Computed values

Task: estimate the PET-OMat-S (machine-learned potential) result for TiNiPb (Cmcm).
Answer: Debye temperature derived from elastic moduli 262.0 K

Task: estimate the PBEsol result for γ-MgH2.
Answer: Debye temperature derived from elastic moduli 721.6 K